Simulation summary

- the reaction Co(tmeda)Cl* → CoCl* + tmeda* on Si-terminated CoSi2(111), tmeda: tetramethylethylenediamine: rev-vdW-DF2 (remark: this method puts whole depositions too far uphill) ΔE of reaction with adsorbates at infinite separation -0.23 eV
- a-InGaZnO4, In atom (bonded to 6 O; 2.85 Å from the defect) at interstitial H (charge +1; as a hydroxyl; nearest metals In at 2.6 Å, In at 2.6 Å, In at 2.8 Å, Ga at 3.3 Å and In at 3.3 Å): r2SCAN meta-GGA (remark: not checked against measurements; a learned potential made the glass; without the cell's charged background, about 0.2 eV higher per unit of positive charge; with the core hole its sign may differ) In 1s binding energy shift in the initial-state approximation, relative to the In mean in the pristine film -0.01 eV, ΔEB(In 1s, initial state) with respect to the same site in the defect-free cell 0.35 eV
- amorphous oxide with a metal composition of In:Ga:Zn = 1:3:2, O atom (bonded to 2 In and 1 Ga; 2.78 Å from the defect) at an O vacancy holding one H (charge +1; as H on metal; the missing O was bonded to 1 In, 1 Ga and 1 Zn; nearest metals Zn at 1.7 Å, Ga at 2.0 Å, In at 2.6 Å, Ga at 3.1 Å and Ga at 3.2 Å): LAK on r2SCAN geometries (remark: such values missed their lab check; a learned potential made the glass) ¹⁷O quadrupole coupling C_Q (eQV_zz/h) 5.30 MHz
- gas-phase dissociative ionization e⁻ + SbEt → Sb⁺ + C2H5 + 2 e⁻: B2GP-PLYP-D3(BJ)//ωB97X-D3(BJ) (remark: not checked against measurements; an atom's spin-orbit lowering may be too small) thermochemical threshold at 0 K 10.49 eV